DFT results

| formula | symmetry | system | method | result |
|---|---|---|---|---|
| monoclinic O1 S2 Y2(001) surface | P2_1/c, #14 | 10.1 Å thick film | HSE06 | theoretical band gap 3.62 eV |
| Cr2B | Fddd | - | HSE06 | density of states within about 0.4 eV of the Fermi level 0.475 states/eV per atom |
| orthorhombic ordered Ge0.75Si0.25 | Cmcm, #63 | neutral Si on the Ge site (Si_{Ge}) (next to 4 Ge), Ge-rich case, periodic cell with 32 atoms | PET-OMAD-S (machine-learned potential) | formation energy -0.04 eV |
| hexagonal Ca3 In2 Mg3 | P-62m, #189 | neutral In vacancy (V_{In}), 24-atom supercell | MS0 | density of states within about 0.4 eV of the Fermi level 0.662 states/eV per atom |